Computed values

NaRb<sub>2</sub>P (P6<sub>3</sub>/mmc, hexagonal) (-0.75% (0001) biaxial strain) was studied in DFT (PBEsol), where its cell volume per atom equals 32.7 A^3/atom.

ordered ZnSe<sub>0.2</sub>Te<sub>0.8</sub> (I-4m2, tetragonal) was studied in HISS, where its calculated electronic band gap equals 2.46 eV.

Within DFT (PBEsol), VMgO<sub>2</sub> (C2/m, monoclinic) (under uniaxial strain of +2% in the [100] direction) is found to have a net spin moment of 0.00 μ_B/atom.

Within DD-RSH-CAM, SrO2 (C2/c) (-2.25% biaxial strain in the (001) plane) is found to have a calculated electronic band gap of 7.28 eV.

Within WC, Sr4SnS5 (I4/mmm) is found to have an enthalpy of formation of -2.00 eV/atom.

Within r2SCAN+SOC, TlAgSiSe<sub>4</sub> (I-4, tetragonal) is found to have an effective mass of electrons of 0.17 m0.

Ag<sub>3</sub>AuNi<sub>2</sub> (P4/mmm, tetragonal) was studied in hybrid DFT (HSE06) (remark: doubtful), where its compression modulus equals 89 GPa.

GaAl<sub>2</sub>Lu<sub>2</sub>N<sub>5</sub> (R-3m, rhombohedral) (uniaxial ε_[1-100] = -3.6%, ε<sub>⊥</sub> = 0) was studied in DFT (PBEsol), where its E<sub>strain</sub> equals 18.30 meV/atom and its uniaxial normal stress (compression negative) equals -16.11 GPa.

Within r2SCAN+D4, Rb2AsBr5 (I4mm) is found to have a calculated electronic band gap of 2.82 eV.

Within PET-OMAD-S+D3(BJ) (machine-learned potential), As<sub>4</sub>S<sub>3</sub>O (P1, triclinic) (+3% (001) biaxial strain) is found to have an E<sub>strain</sub> of 9.249 meV/atom and a half-trace of the in-plane stress tensor (compression negative) of 2.440 GPa.

Ti<sub>4</sub>Ta<sub>2</sub>CN<sub>2</sub> (C2, monoclinic) was studied in DFT (r2SCAN), where its mean distance d<sub>avg</sub> of the 3 nearest atoms from the Ti site equals 2.117 Å.

Within SCAN, BaIrBr6 (R-3m) (remark: doubtful: it includes the strain energy of another functional's geometry) is found to have an enthalpy of formation of -1.20 eV/atom.

MgCdZn2Te4 (Amm2) was studied in hybrid DFT (HSE06), where its calculated electronic band gap equals 2.09 eV.

NbCaNO<sub>2</sub> (P4mm, tetragonal) was studied in DFT (PBEsol), where its compression modulus equals 102 GPa.

TaZr<sub>5</sub>C<sub>2</sub>N<sub>4</sub> (P-6m2, hexagonal) was studied in r2SCAN+SOC, where its cell volume per atom equals 12.1 A^3/atom.

Within hybrid DFT (HSE06), RbCsH<sub>2</sub>S<sub>2</sub> (Pm, monoclinic) is found to have a cell volume per atom of 29.7 A^3/atom.